1. monoclinic Sc$_{3}$IrC$_{4}$ (No. 12), 193Ir nuclear gamma resonance (NGR) spectrum: r2SCAN isomer shift at Ir nuclei with respect to a metallic Ir absorber 0.30 mm/s
2. Mn3IrGe (P213), 193Ir Mössbauer spectrum: r2SCAN isomer shift at Ir nuclei with respect to a metallic Ir absorber 0.37 mm/s
3. monoclinic La$_{2}$IrPd (No. 11), 193Ir nuclear gamma resonance (NGR) spectrum: r2SCAN isomer shift at Ir nuclei with respect to a metallic Ir absorber 2.57 mm/s
4. Na2IrAgH6 (P-3m1), 193Ir Mössbauer spectrum: r2SCAN isomer shift at Ir nuclei with respect to a metallic Ir absorber 0.14 mm/s